Crystal & Space group & Method & Remark & Bulk modulus [GPa] \\
\hline
Cd2Ir2Al3Sn & Cm & PET-MAD-S 1.6 (machine-learned potential) & - & 98 \\
Ti4C3S & P63/mmc & GFN1-xTB (tight binding) & - & 202 \\
MgLuScB6 & P-6m2 & r²SCAN & - & 176 \\
Zr3RuZn2 & P4/mmm & PBEsol & - & 138 \\
InBPSb & P3m1 & HSE06 & - & 78 \\
CuAlF6 & R-3 & SevenNet-l3i5 (machine-learned potential) & - & 39 \\
Sr2SI2 & C2/m & PET-OMAD-S+D3(BJ) (machine-learned potential) & - & 24 \\
TiVIn & I4mm & r²SCAN & - & 111 \\
Mg7InSn2 & I4/mmm & PBEsol & - & 42 \\
TiMo3N4 & P3m1 & SevenNet-l3i5 (machine-learned potential) & - & 291 \\
Rb2CaBr4 & C2/m & PBEsol & - & 15 \\
W5RuPt4 & P4/mmm & PBEsol & - & 325 \\
Sc2GeO5 & I41/amd & rigid-ion Morse (force field) & - & 175 \\
Fe5CoPtNi5 & Cm & EAM (force field) & - & 156 \\
TiCoAl & P63/mmc & SevenNet-l3i5 (machine-learned potential) & - & 170 \\
Y3MnAl3SiGe & P-6 & SevenNet-0 (machine-learned potential) & - & 74 \\
SrCaMg4O6 & C2/m & r²SCAN & - & 127 \\
Rb2InBr5 & P4/mmm & PBEsol+D3 & - & 18 \\
Ga3BP4 & Amm2 & PBEsol & - & 88 \\
ordered Ta0.5Nb0.5N & P-62m & PBEsol & - & 351 \\
Bi3Sb3S2Te7 & P1 & PET-OMat-S+D3(BJ) (machine-learned potential) & doubtful & 37 \\
Cu6AsPS4Se4 & Amm2 & MACE-MPA-0 (machine-learned potential) & - & 57 \\
MgZnSiO4 & P2/m & PBEsol & - & 147 \\
Ti3MoCo2 & P4/mmm & r²SCAN & - & 184 \\